Simulation summary

Within the study of a defect (r2SCAN+rVV10, against HSE06's band edges, with one trapped carrier's self-interaction removed), a Si_P center in RbPSeS2 (Immm) is found to have a defect's formation energy in mid-gap, under the growth that favours it of 0.95 eV.

A N_O center in MgAl2O4 (R3m) was studied in the study of a defect (r2SCAN, against HSE06's band edges), where its defect's formation energy in mid-gap, under the growth that favours it equals 2.70 eV.

Within the study of a defect (r2SCAN+rVV10, against HSE06's band edges), a H_i center in GaAl3Sb2As2 (C2) is found to have a defect's formation energy in mid-gap, under the growth that favours it of 1.48 eV.

Within the study of a defect (r2SCAN, against HSE06's band edges), a H_i center in Cu2AlSi2As3Se2 (Imm2) is found to have a defect's formation energy in mid-gap, under the growth that favours it of 1.14 eV.

Interstitial H in BeAl4B2O10 (P21/c) was studied in the study of a defect (r2SCAN, against HSE06's band edges), where its defect's formation energy in mid-gap, under the growth that favours it equals 1.55 eV and its formation energy of interstitial H⁺ at the valence-band top, from H2 gas equals -2.66 eV.

A H_i center in wurtzite GaAs was studied in the study of a defect (r2SCAN, against HSE06's band edges), where its defect's formation energy in mid-gap, under the growth that favours it equals 2.26 eV.

A Cu_i center in Al2HfO5 (Pbam) was studied in the study of a defect (r2SCAN, against HSE06's band edges), where its defect's formation energy in mid-gap, under the growth that favours it equals 2.77 eV and its mid-gap cost of interstitial Cu from its element equals 2.77 eV.

A N_Te center in Mg4Te2SeS (I-42m) was studied in the study of a defect (r2SCAN+rVV10, against HSE06's band edges, with one trapped carrier's self-interaction removed), where its defect's formation energy in mid-gap, under the growth that favours it equals 1.48 eV.

A B_C center in Al2CS (Pna2_1) was studied in the study of a defect (r2SCAN+rVV10, against HSE06's band edges), where its defect's formation energy in mid-gap, under the growth that favours it equals 1.76 eV.

Within the study of a defect (r2SCAN, against HSE06's band edges), P on Te's site in ZnBeTe2 (I-42d) is found to have a defect's formation energy in mid-gap, under the growth that favours it of 0.01 eV.

An Ar_i center in CaSc2TeO7 (Cmcm) was studied in the study of a defect (r2SCAN, against HSE06's band edges), where its defect's formation energy in mid-gap, under the growth that favours it equals 5.99 eV and its interstitial's formation energy in mid-gap, from its element equals 5.99 eV.

Within the study of a defect (r2SCAN, against HSE06's band edges, with one trapped carrier's self-interaction removed), a B_Si center in MgGa2SiN4 (Pmn2_1) is found to have a defect's formation energy in mid-gap, under the growth that favours it of 1.87 eV.

Within the study of a defect (r2SCAN+rVV10, against HSE06's band edges), a v_Te center in NaLi2Al3Sb2Te2Br2 (P-4m2) is found to have a defect's formation energy in mid-gap, under the growth that favours it of 2.30 eV.

An In_Al center in LiAlSi2As4 (Pc) was studied in the study of a defect (r2SCAN, against HSE06's band edges), where its defect's formation energy in mid-gap, under the growth that favours it equals -0.04 eV.

A Na_Ca center in Ca2SbI (R-3m) was studied in the study of a defect (r2SCAN+rVV10, against HSE06's band edges), where its defect's formation energy in mid-gap, under the growth that favours it equals 0.53 eV.

Within the study of a defect (r2SCAN+rVV10, against HSE06's band edges), a Mg_Ga center in ordered GaSb0.75As0.25 (I-42m) is found to have a defect's formation energy in mid-gap, under the growth that favours it of 0.53 eV.